Ta diffusion along the coincidence interface of Rh(111) with Si-terminated 3C-SiC(111), commensurate 4:3 interface supercell, rotated 30°, SiC strained 0.7%/0.7% by RPBE (remark: the same calculation in r2SCAN missed its lab check; an idealized interface) → migration energy of the Ta–vacancy pair on Rh sites along [-101] 1.90 eV, migration energy of the Ta–vacancy pair on Rh sites along [1-21] 1.90 eV